Calculated properties

PBEsol run on Cd3 Mg3 S2 Te4 [P3m1] finished: bulk modulus = 43 GPa
PET-MAD-S 1.6 (machine-learned potential) run on S1 Se1 Te4 Zn6 [Cm] finished: volume = 27 A^3/atom
r2SCAN+SOC run on Al4 La2 Li3 Mg1 [P-4m2] finished: enthalpy of formation = -0.2 eV per atom
SOGGA run on Au2 Ge1 O3 [Imm2] (remark: doubtful: it includes the strain energy of another functional's geometry) finished: enthalpy of formation = -0.5 eV per atom
r2SCAN run on As1 Bi1 Cs3 Na2 Rb1 [P3m1] finished: electron effective mass = 0.15 mₑ
r2SCAN run on As4 Ga5 P1 [Imm2], under biaxial strain of -1.5% in the (001) plane finished: distance from P to its farthest first-shell neighbor = 2.379 Å, strain perpendicular to the (001) plane = 1.284 %
PBEsol run on Ag8 Bi1 Ca2 Sb1 [P-4m2] finished: bulk modulus = 82 GPa
MACE-MPA-0 (machine-learned potential) run on Bi2 F1 In1 O4 [C2/m], under biaxial strain of -1.6% in the (001) plane finished: E_strain = 4.145 meV per atom, avg. in-plane stress (+ = tension) = -2.968 GPa
MS-PBEl run on Mg2 Pt3 Si1 [R-3m], at the lattice parameters of Mg2Ni3Si finished: calculated band gap = 0.0 eV
TASK run on C10H8Br2Cl2N2Pd [P-1], P = 2 GPa finished: calculated band gap = 2.7 eV
PBEsol run on S2 V1, isolated sheet finished: lowest zone-centre optic mode frequency (negative when imaginary) = 251.2 cm-1
TM run on Mo1 Si2 Ta3 [Fmm2] finished: N(E) within ~0.2 eV of EF = 0.773 states/eV per atom
TM run on Fe1 Mn1 [P4/mmm] (remark: doubtful) finished: N(E) within ~0.2 eV of EF = 1.505 states/eV per atom, Fermi velocity averaged over the Fermi surface = 3.133 10⁵ m/s, E − E(CuPt-type) = 26.80 meV per atom
PBEsol run on InGaAl5As7 [R3m] (remark: doubtful) finished: ⟨ε∞⟩ = 10.72, n∞ (orientational average) = 3.274
vdW-DF-C09 run on Cl6 Nb1 Rb1 [C2/m] finished: harmonic mean of the directional hole effective masses = 1.507 mₑ
PBEsol run on MoFeCoGe [F-43m] finished: enthalpy of formation = 0.0 eV per atom
PBEsol run on Cs2 P1 Sb1 Zn2 [P-6m2] finished: enthalpy of formation = -0.3 eV per atom
r2SCAN run on Br6 Sb1 Sn1 Tl1 [P312], under biaxial strain of -1.2% in the (0001) plane finished: volume = 38 A^3/atom
r2SCAN+rVV10 run on Al5 As1 Ga2 P6 [R3m], P = 4 GPa finished: calculated band gap = 1.5 eV
DD-RSH-CAM run on Ac2 Cl1 N1 O1 [P3m1] finished: calculated band gap = 3.5 eV
SevenNet-l3i5 (machine-learned potential) run on Cd6 S2 Se1 Te3 [P3m1] finished: lowest zone-centre optic mode frequency (negative when imaginary) = 19.22 cm-1
PBEsol run on RuCo4NiPt2 [R-3m] finished: total magnetic moment per atom = 1.2 μB/atom
HSE06 run on B2 N1 P1, isolated sheet, at the lattice parameters of B2NAs finished: electron affinity (EA) = 3.4 eV
r2SCAN run on Zr4PbCdC2 [P-6m2] finished: enthalpy of formation = -0.8 eV per atom
r2SCAN run on Al3 Ir1 Mo3 Pt1 [R3] finished: N(E) within ~0.4 eV of EF = 0.769 states/eV per atom
HSE06 run on LiSeAsS [Cm], -1% biaxial strain in the (100) plane finished: distance from S to its farthest first-shell neighbor = 2.176 Å
r2SCAN run on Ca5Ga4Ge [P4/mmm], on the lattice of Ca5Ga4Sn finished: calculated band gap = 0.0 eV
r2SCAN run on beta-Cr2N, ε_[1-100] = +2%, uniaxial finished: calculated band gap = 0.0 eV [observed: unstrained Cr2N (P-31m): band gap 0 eV (metallic, no gap)]
r2SCAN run on Cd1 Cs2 F4 [I4/mmm] finished: elastic modulus C44 = 8.79 GPa, Poisson's ratio from the Hill-averaged bulk and shear moduli = 0.330, polycrystalline P-wave velocity = 3.393 km/s, polycrystalline transverse sound velocity = 1.709 km/s, θD from elastic constants = 206.4 K
MACE-MPA-0 (machine-learned potential) run on NbRh5 [Cmmm], -2.4% biaxial strain in the (010) plane finished: E_strain = 21.83 meV per atom, avg. in-plane stress (+ = tension) = -10.32 GPa
GFN1-xTB (tight binding) run on Pb3 Sn1 Te4 [C2/m], under biaxial strain of -0.5% in the (001) plane finished: E_strain = 0.632 meV per atom, avg. in-plane stress (+ = tension) = -0.682 GPa
GLLB-SC run on InGa3Al4N8 [P3m1], at 12 GPa finished: calculated minimum direct band gap = 2.761 eV